First-principles data

[r2SCAN+U+rVV10] Ba2 I6 Mn1 [P2_1/c, no. 14]: net magnetic moment μ = 0.0 μB per atom
[r2SCAN] Ir1 O16 Zn7 [P1, no. 1]: net magnetic moment μ = 0.0 μB per atom
[r2SCAN] Ti2Pd5Ag4Pb [P4/mmm]: net magnetic moment μ = 0.0 μB per atom
[r2SCAN+rVV10] Sr3Pt2 [R-3]: net magnetic moment μ = 0.0 μB per atom